r2SCAN+rVV10 run on orthorhombic C6H6CuN5 (Pmmn) finished: nearest neighbours (C–H) = 1.09 Å, nearest neighbours (C–N) = 1.15 Å, nearest neighbours (Cu–N) = 1.94 Å
r2SCAN+U run on Sr2Cu2CoAlO7 (Ima2) finished: density = 5.22 g/cm³
r2SCAN shifted to the HSE06 gap run on MnTiVSe2S2 (Cm) finished: theoretical onset above band gap = 0.10 eV, onset of direct absorption at 10 per μm = 1.13 eV, direct absorption at 589 nm = 38 per μm, efficiency of an ideal solar cell 0.5 μm thick by direct absorption = 27.7 %
HSE06 run on tetragonal As4Ba8H2O (I4/mmm) finished: theoretical least direct gap = 1.22 eV, theoretical band gap with spin-orbit coupling = 1.14 eV
r2SCAN+rVV10 run on triclinic BiBr6CsCu (P1) finished: effective density of valence states at 300 K = 2e+20 per cm³, distance to the next valence band of its spin = 0.11 eV, distance to the valence top of the other spin = 0.02 eV
r2SCAN+SOC run on monoclinic Ag2GeS2Se2Sr (C2) finished: valence spin splitting = 0.00 meV, conduction spin splitting = 0.00 meV, conduction spin splitting coefficient α = 0.14 eV Å
r2SCAN+rVV10 run on monoclinic Br4Cs3Tl (P2/c) finished: electron mass (at 16° from c) = 0.61 m_e, electron mass (along b) = 0.92 m_e, electron mass (at 16° from the normal to the bc plane) = 1.2 m_e
r2SCAN+rVV10 shifted to the HSE06 gap run on trigonal Cl6HfZn (P-31c) finished: refractive index at long wavelengths = 1.88, electronic permittivity = 3.54, refractive index at 589 nm = 1.92, birefringence at long wavelengths = 0.038, birefringence at 589 nm = 0.044, Abbe number = 31